Calculated properties

formula  case  functional  remark  result
the gas-phase ligand exchange SiHCl3 + SiH2I2 → SiHCl2I + SiH2ClI  -  PBE0-D3(BJ)//ωB97X-D3(BJ)  not checked against measurements  ΔH‡ (298 K, singlet path, vs. separated reactants) 147.3 kJ mol⁻¹
gas-phase reaction Sc(OEt)3 + H2O → Sc(OH)(OEt)2 + EtOH  -  ωB97M-V//PBE0-D3(BJ)  not checked against measurements; the saddle lies below the separated products; the reactants first form a complex; the barrier from the reactants' complex may be much higher  enthalpy of activation at 298 K (one step, relative to separated reactants) -70.3 kJ mol⁻¹; one-step Gibbs activation energy at 298 K and 1 bar with respect to the free reactants -18 kJ mol⁻¹; one-step Gibbs activation energy at 500 K and 1 bar with respect to the free reactants 18 kJ mol⁻¹; one-step Gibbs activation energy at 700 K and 1 bar with respect to the free reactants 53 kJ mol⁻¹
gas-phase reaction Hf(CH3)2Cp2 + Si(OH)2(OSiH3)2 → Hf(OSi(OH)(OSiH3)2)(CH3)Cp2 + CH4  second reactant: a molecular model of a geminal silanol; surface modeled: silica  r²SCAN-D4//ωB97X-D3(BJ)  not checked against measurements  ΔH‡ (298 K, singlet path, vs. separated reactants) -4.9 kJ mol⁻¹
gas-phase reaction MoO2F2 + H2 → MoO2HF + HF  -  ωB97M(2)//PBE0-D3(BJ)  not checked against measurements  enthalpy of activation at 298 K (one step, relative to separated reactants) 157.6 kJ mol⁻¹
the gas-phase reaction SiH3(iPr) → SiH2 + C3H8  -  CCSD(T)//PBE0-D3(BJ)  the same calculation in ωB97M-V missed its lab check  one-step enthalpy of the transition state relative to the reactants at 298 K 277.0 kJ mol⁻¹
gas-phase reaction NH3 + SiF(OSiH3)3 → HF + Si(NH2)(OSiH3)3  second reactant: a molecular model of a fluoride; surface modeled: silica  ωB97M-V//ωB97X-D3(BJ)  not checked against measurements  ΔH‡ (298 K, singlet path, vs. separated reactants) 85.9 kJ mol⁻¹
gas-phase reaction SiH3OCH(CH2N(CH3)2)(CH3) → CH3N(CH3)CH2C(CH3)O + SiH4  -  RPBE//PBE0-D3(BJ)  the same calculation in ωB97M-V missed its lab check on main-group barriers  Eyring activation enthalpy at 298 K (single step) 224.5 kJ mol⁻¹
gas-phase reaction CoCp(CO) + SiH3NHSiH3 → CoH(N(SiH3)2)Cp(CO)  second reactant: a molecular model of an imide bridge; surface modeled: silicon nitride  PW6B95-D3(BJ)//ωB97X-D3(BJ)  not checked against measurements  ΔH‡ (298 K, triplet path, vs. separated reactants) 123.5 kJ mol⁻¹
gas-phase reaction Sc(NMe2)3 + H2O → Sc(NMe2)2(OH) + HNMe2  -  ωB97M-V  not checked against measurements; the saddle lies below the separated products; the reactants first form a complex; the barrier from the reactants' complex may be much higher  enthalpy of activation at 298 K (one step, relative to separated reactants) -85.9 kJ mol⁻¹; one-step Gibbs activation energy at 298 K and 1 bar with respect to the free reactants -43 kJ mol⁻¹; one-step Gibbs activation energy at 500 K and 1 bar with respect to the free reactants -14 kJ mol⁻¹; one-step Gibbs activation energy at 700 K and 1 bar with respect to the free reactants 16 kJ mol⁻¹; entropy of the transition state relative to the separated reactants at 298 K and 1 bar, single step -143 J/(mol K)
vapor-phase conversion of MoO₂F₂ and CO to MoOF₂ and CO₂ via oxygen transfer  -  CCSD(T)//ωB97X-D3(BJ)  the same calculation in ωB97M-V missed its lab check on activation energies; its basis overbinds saddles with such heavy atoms, so the barrier is probably too low  ΔH‡ (298 K, singlet path, vs. separated reactants) 129.2 kJ mol⁻¹
gas-phase reaction SiF3(OEt) → SiHF3 + MeCHO  -  PBE0-D3(BJ)  not checked against measurements  one-step enthalpy of the transition state relative to the reactants at 298 K 295.5 kJ mol⁻¹; ΔS‡ (298 K, 1 bar), one step -6 J/(mol K)
the gas-phase reaction SiH3(NsBu2) → SiH(NsBu2) + H2  -  PBE0-D3(BJ)  the same calculation in ωB97M-V missed its lab check  one-step enthalpy of the transition state relative to the reactants at 298 K 234.6 kJ mol⁻¹; ΔS‡ (298 K, 1 bar), one step -7 J/(mol K)
gas-phase reaction WCl5 + SiH(OSiH3)3 → W(Si(OSiH3)3)Cl4 + HCl  second reactant: a molecular model of a hydride; surface modeled: silica  PW6B95-D3(BJ)//ωB97X-D3(BJ)  not checked against measurements; another of the model's groups binds in the highest saddle, which may lie too low; strong spin-orbit coupling is left out  ΔH‡(298 K) relative to separated reactants on the doublet surface 80.4 kJ mol⁻¹
gas-phase reaction SiCl3(NEtMe) → SiHCl3 + MeN=CHMe  -  PBE0-D3(BJ)  not checked against measurements  one-step enthalpy of the transition state relative to the reactants at 298 K 273.5 kJ mol⁻¹; ΔS‡ (298 K, 1 bar), one step -7 J/(mol K)
addition channel of the gas-phase RuO₄ + CH₃OH reaction leading to RuO₂(OHCH₂O)(OH)  -  PBE0-D3(BJ)//ωB97X-D3(BJ)  not checked against measurements; spin-contaminated  ΔH‡ (298 K, singlet path, vs. separated reactants) 53.9 kJ mol⁻¹
RhCl(PF₃) + N₂H₄ → Rh(NH₂)₂Cl(PF₃) (gas phase, oxidative addition)  -  PBE0-D3(BJ)//ωB97X-D3(BJ)  the same calculation in ωB97M-V missed its lab check on activation energies  ΔH‡ (298 K, triplet path, vs. separated reactants) 44.4 kJ mol⁻¹
gas-phase reaction Al(CH3CH(CH2)CH3)2(hfac) → Al(CH3CH(CH2)CH3)(hfac)(CH3) + CH3CHCH2  hfac: hexafluoroacetylacetonate  PBE0-D3(BJ)  the same calculation in ωB97M-V missed its lab check on main-group barriers  Eyring activation enthalpy at 298 K (single step) 221.1 kJ mol⁻¹; entropy of activation at 298 K and 1 bar for a single step 0 J/(mol K)
gas-phase reaction TaF4(NiPr2) → TaHF4 + iPrN=CMe2  -  r²SCAN-D4//PBE0-D3(BJ)  not checked against measurements; the saddle lies below the separated products  one-step enthalpy of the transition state relative to the reactants at 298 K 164.8 kJ mol⁻¹
the gas-phase reaction SiH3Me + NH3 → SiH2Me(NH2) + H2  -  r²SCAN-D4//PBE0-D3(BJ)  not checked against measurements; the barrier from the reactants' complex may be much higher  enthalpy of activation at 298 K (one step, relative to separated reactants) 153.1 kJ mol⁻¹
the gas-phase reaction ZrCl3(NEt2) → ZrCl3(NHEt) + C2H4  -  PBE0-D3(BJ)  not checked against measurements  one-step enthalpy of the transition state relative to the reactants at 298 K 300.5 kJ mol⁻¹; ΔS‡ (298 K, 1 bar), one step 5 J/(mol K)
gas-phase reaction Zn(OtBu)2 + NH3 → Zn(NH2)(OtBu) + tBuOH  -  ωB97M-V//PBE0-D3(BJ)  not checked against measurements; the saddle lies below the separated products; the reactants first form a complex; the barrier from the reactants' complex may be much higher  enthalpy of activation at 298 K (one step, relative to separated reactants) -4.4 kJ mol⁻¹; one-step Gibbs activation energy at 298 K and 1 bar with respect to the free reactants 43 kJ mol⁻¹; one-step Gibbs activation energy at 500 K and 1 bar with respect to the free reactants 76 kJ mol⁻¹; one-step Gibbs activation energy at 700 K and 1 bar with respect to the free reactants 108 kJ mol⁻¹
gas-phase reaction MoCl5 + NH3 → MoCl4(NH2) + HCl  -  ωB97M-V//PBE0-D3(BJ)  not checked against measurements; the barrier from the reactants' complex may be much higher  enthalpy of activation at 298 K (one step, relative to separated reactants) 21.1 kJ mol⁻¹; one-step Gibbs activation energy at 298 K and 1 bar with respect to the free reactants 65 kJ mol⁻¹; one-step Gibbs activation energy at 500 K and 1 bar with respect to the free reactants 96 kJ mol⁻¹; one-step Gibbs activation energy at 700 K and 1 bar with respect to the free reactants 127 kJ mol⁻¹
the gas-phase ligand exchange TaF5 + SiCl4 → TaClF4 + SiCl3F  -  CCSD(T)//ωB97X-D3(BJ)  not checked against measurements; its basis overbinds saddles with such heavy atoms, so the barrier is probably too low  ΔH‡ (298 K, singlet path, vs. separated reactants) 53.5 kJ mol⁻¹
metathesis reaction Ga(C₂H₅)₃ + Si₂H₆ → GaH(C₂H₅)₂ + CH₃CH₂SiH₂SiH₃ in the gas phase  -  PBE0-D3(BJ)//ωB97X-D3(BJ)  not checked against measurements  ΔH‡ (298 K, singlet path, vs. separated reactants) 86.7 kJ mol⁻¹